First-principles data

Formula, Symmetry, Case, Theory, Remark, Result
"SiMe3(NEt2) adsorbed on diamond(100)-(2×1), with one H on each dimer atom", -, "adsorbed as the whole molecule, 0.99 per square nanometre", r²SCAN+rVV10, not checked against measurements, adsorption energy (negative if bound) -0.58 eV
charge-compensated Gd-doped tetragonal HfO₂ (P42/nmc) with Gd on 12.5% of cation sites and vacancies on 3.12% of O sites, -, "zero external stress, random alloy modelled by one Hf₂₈Gd₄O₆₂ SQS", HSE06 on r²SCAN+rVV10 geometries, "not checked against measurements; the tetragonal cell is distorted, and is tetragonal only on average; 4f levels left out", calculated band gap (counting any defect levels) 5.96 eV
Nb solute atom in the [001]-tilt Σ5 (310) symmetric grain boundary of bcc Mo, -, 1 solute atom per 0.78 nm², DFT-r2SCAN, this method missed its lab check, segregation energy from a substitutional site in bulk Mo (negative if bound) (most stable site) -0.09 eV
gas-phase ion-pair dissociation e⁻ + HCN → CH⁻ + N⁺ + e⁻, -, parent molecule: hydrogen cyanide, CCSD(T)//ωB97X-D3(BJ), not checked against measurements, thermochemical threshold energy at 0 K 22.81 eV
BN (boron nitride), F4̄3m, "P-for-B substitution (PB), chemical potentials referenced to the elemental phases", rev-vdW-DF2 with HSE06 band edges, an unsure finite-size correction; not checked against measurements, formation energy with Fermi level in mid gap 6.58 eV; most stable charge with Fermi level in mid gap 2 e
gas-phase dissociative electron attachment e⁻ + SnMe(NH2)3 → Sn(NH2)3⁻ + CH3, -, -, CCSD(T)//ωB97X-D3(BJ), not checked against measurements, thermochemical threshold energy at 0 K 0.77 eV
wurtzite zinc oxide, -, "C-for-O substitution (CO), charge 0, spin 1, about C1 symmetry, nucleus: O with 4 Zn at 1.97 to 2.00 Å, 3.18 Å from the atom with the most spin, mean of 2 alike", r²SCAN on HSE06 geometries, -, net spin on the atom (in its Voronoi cell) 0.046 electrons
gas-phase abstraction from MoI₄ by SiH₃ to form MoI₃ and SiH₃I, -, -, PW6B95-D3(BJ)//ωB97X-D3(BJ), the same calculation in ωB97M-V missed its lab check on activation energies, "activation enthalpy at 298 K (from separated reactants, quartet path) -74.6 kJ/mol"
gaseous W(PH3), -, name: (phosphine)tungsten, PBE0-D3(BJ)//ωB97X-D3(BJ), not checked against measurements; a ground state's spin is unsure; the neutral has a lower form, vertical electron affinity 0.44 eV; adiabatic electron affinity (the anion is rearranged) 2.17 eV
amorphous indium zinc oxide (2:1 In:Zn) with one O replaced by N, -, "EF = EC, relative to ½N₂ and ½O₂, O site with In neighbors at 2.13, 2.17, 2.18 and 2.24 Å in the pristine host", DFT-r2SCAN, "a learned potential made the glass; not checked against measurements, and a related check on crystals missed; one site in one model; in a larger cell the conduction band may take its electrons", formation energy (charge -1) 4.74 eV
bare W(110) surface, -, "C atom (in CH3Ga; bonded to 3 H and Ga) of reacted GaMe3 (split into CH3Ga (on W) and 2 × CH3 (on W)), adsorbed at a surface density of 0.88 × 10¹⁴ per cm²", r²SCAN ΔSCF on r²SCAN+rVV10 geometries, not checked against measurements; other products may be lower, "core-level C 1s binding-energy shift (relative to C bonded to 3 H and Ga in gaseous GaMe3, after adding the adsorbate-free surface's work function) -1.08 eV; initial-state part of the C 1s shift (relative to C bonded to 3 H and Ga in gaseous GaMe3, after adding the adsorbate-free surface's work function) 1.14 eV; final-state (screening) part of the C 1s shift (relative to C bonded to 3 H and Ga in gaseous GaMe3, after adding the adsorbate-free surface's work function) -2.22 eV"
Al₅Mo, R3̄c, native Mo interstitial (Moᵢ), DFT-PBEsol, the same calculation in r2SCAN missed its lab check on diffusion in compounds; its lowest form is Mo on Al's site plus Al interstitial; a lower path may exist, "migration barrier (in the basal plane) 0.76 eV; activation energy of diffusion, formation plus migration (in the basal plane, stoichiometric crystal at 300 °C) 6.93 eV; migration barrier counted from the lowest metastable state on its path (in the basal plane) 0.54 eV; saddle-point energy relative to the unreconstructed defect (in the basal plane) 0.12 eV; migration barrier (along c) 0.95 eV; activation energy of diffusion, formation plus migration (along c, stoichiometric crystal at 300 °C) 7.13 eV"
one added water molecule (whole or as two hydroxyls) in amorphous In-Ga oxide (In:Ga = 1:1), -, "at a site beside a void where it rests at charge 0 as two hydroxyls, with O bonded to In at 2.15 Å, Ga at 2.19 Å, In at 2.34 Å, and O bonded to In at 2.21 Å, In at 2.29 Å", HISS, "a learned potential made the glass; not checked against measurements, and a related check on crystals missed; one site in one model", energy as two hydroxyls less that as the whole molecule -0.47 eV
"H-covered Si(001)-(2×1) with rebonded SB step edges, apart from the reacting sites", -, "reaction SiH2Cl* + H* → SiH2* + HCl(g) (elimination from an adsorbed fragment; the group's Cl leaves with the other site's H, and its Si atom bonds to that site) at two neighbouring rebonded atoms at a step's foot (Si-SiH2Cl and Si-H), 4.73 nm² simulation cell", transition-state theory on ωB97M-V//r²SCAN+rVV10 with a CCSD(T) cluster correction, not checked against measurements, log10 of the rate constant of crossing the barrier in s⁻¹ (400 °C) -9.9; log10 of the rate constant of crossing the barrier in s⁻¹ (600 °C) -4.7; log10 of the rate constant of crossing the barrier in s⁻¹ (800 °C) -1.3; log10 of the rate constant of crossing the barrier in s⁻¹ (1000 °C) 1.0
monoclinic hafnia, P2₁/c, "Sn-F pair (Sn_{Hf}–Fᵢ), charge -1, atom: O with 2 Hf at 2.04 to 2.05 Å and 1 Sn at 2.15 Å, 2.2 Å from the defect", HSE06 ΔSCF on r²SCAN geometries, such values missed their lab check, core-level O 1s binding-energy shift (relative to the same site in the perfect crystal) -0.36 eV; core-level O 1s binding-energy shift (relative to the mean over O's sites in the perfect crystal) -0.62 eV
amorphous InGaZnO₄ with a low mass density of 4.75 g cm⁻³, -, "H atom (neighbours Zn at 1.84 Å (which has 3 O), In at 1.94 Å (5 O), Zn at 1.97 Å (3 O); nearest O at 2.73 and 2.74 Å) at an O vacancy holding two H (charge +2; as one H on metal and a hydroxyl; the missing O was bonded to 1 In and 3 Zn; nearest metals Zn at 1.9 Å, In at 1.9 Å, Zn at 2.0 Å, Zn at 3.1 Å and Zn at 3.2 Å)", HSE06 on r²SCAN geometries, "such values missed their lab check, which had only other elements; a learned potential made the glass; the sign means little, as η is near 1", quadrupole coupling C_Q of ²H 0.039 MHz; field-gradient asymmetry η 0.99
"wurtzite AlN with Sc on 16.7% of the cation sites, with the dopants filling adjacent basal planes in turn", -, "stress-free, Al40Sc8N48 cell, single domain", DFT (LDA), -, "piezoelectric constant e33 1.71 C/m²; piezoelectric constant e31 -0.61 C/m²; piezoelectric constant e15 -0.38 C/m²; piezoelectric constant e31,f of a clamped film -1.33 C/m²"
the gas-phase ion-pair formation e⁻ + MgCpH → MgCp⁺ + H⁻ + e⁻, -, -, B2GP-PLYP-D3(BJ)//ωB97X-D3(BJ), not checked against measurements, thermochemical threshold energy at 0 K 9.00 eV
gas-phase reaction As(OiPr)3 + H2O → As(OH)(OiPr)2 + iPrOH, -, -, PBE0-D3(BJ), -, magnitude of the transition state's imaginary frequency 322 cm-1; O-H distance in the transition state (breaking bond) 1.421 Å; As-O distance in the transition state (breaking bond) 2.056 Å; O-H distance in the transition state (forming bond) 1.058 Å; As-O distance in the transition state (forming bond) 2.058 Å
polar o-phase of HfO₂ (Pca2_1) with Sn substituting 6.25% of the cations and 3.12% of the O sites left vacant without charge compensation, -, "zero external stress, random alloy modelled by one Hf₃₀Sn₂O₆₂ SQS", r²SCAN+rVV10, not checked against measurements, lattice constant a 5.250 Å; lattice constant b 5.002 Å; lattice constant c 5.062 Å
a-InZnO (In:Zn = 1:2), -, "Zn atom (bonded to 4 O and 1 H; to 4 O without the defect; 1.77 Å from the defect) at interstitial H (charge -1; as H on metal; nearest metals Zn at 1.7 Å, Zn at 1.7 Å, Zn at 1.8 Å, Zn at 2.8 Å and In at 3.2 Å)", DFT-r2SCAN, "not checked against measurements; a learned potential made the glass; it may ionize in a larger cell; usually not the lowest form at this charge; without the cell's charged background, about 0.2 eV higher per unit of positive charge; with the core hole its sign may differ", initial-state Zn 1s binding-energy shift (relative to its element's mean in the defect-free film) -0.06 eV; initial-state Zn 1s binding-energy shift (relative to the same atom without the defect) -0.23 eV
O + As system (two neutral atoms in free space), -, "energies in the center-of-mass system, collision at zero impact parameter, lowest state found", scalar-relativistic LDA, not checked against measurements, distance of closest approach (at 1 eV) 1.239 Å; distance of closest approach (at 3 eV) 1.208 Å; distance of closest approach (at 10 eV) 1.130 Å; distance of closest approach (at 30 eV) 1.004 Å; distance of closest approach (at 100 eV) 0.812 Å; distance of closest approach (at 300 eV) 0.600 Å
O vacancy with added 2 H near the interface of orthorhombic Hf0.5Zr0.5O2(100) on amorphous SiO2, -, "orthorhombic Hf₀.₅Zr₀.₅O₂ side, distance to interface 1 = 0.7 Å", HISS, one site in one model; a metastable level in HSE06; the passivant doesn't stay bonded at the defect; its depth differs with its charge; the same calculation in HSE06 missed its lab check, transition level above valence band of orthorhombic Hf0.5Zr0.5O2 (+4/+3) 4.31 eV; transition level above valence band of orthorhombic Hf0.5Zr0.5O2 (+3/+2) 2.16 eV
interstitial H near the interface of pseudomorphic Al0.25Ga0.75N on GaN(0001), -, "5.0 Å into the Al0.25Ga0.75N from interface 1, the Ga face, (0001), of GaN against Al0.25Ga0.75N, bonded to 1 Ga + 1 N at charge +1, bonded to 1 Al + 2 Ga at charge -1", TASK, one site in one model; one charge is only metastable; the same calculation in HSE06 missed its lab check, transition level above valence band of GaN (+1/0) 3.37 eV